Simulation summary

Crystal & Space group & Case & Method & Computed bandgap [eV] \\
\hline
Sb2GaN2As & P3m1 & on the lattice of In2GaN2As & hybrid DFT (HSE06) & 0.00 \\